DFT results

compound	space group	system	functional	theoretical widest gap near the Fermi level [eV]	theoretical gap between filled and empty levels [eV]
Sr2SbSnP	P-1, No. 2	As(Sb), 1 in 6	HSE06	0.857	0.857
Sc2SrO4	Cmcm, No. 63	-	DD-r2SCANH	5.471	5.471